Calculated properties

formula; symmetry; functional; remark; formation energy referenced to the R3m phases of LuInSe2 and LuInTe2 [meV per atom]
monoclinic InLuSeTe; Cm; DFT (r2SCAN); doubtful: the cell and its end members may not have kept one structure; 3.972